Simulation summary

When a Sb_{Te} center (site 5 of 7) in rhombohedral Pb5Sn3SeTe7 [R3m] (with 14.3% antimony) is calculated with SCAN+rVV10, the calculated gap between filled and empty levels is 0.000 eV.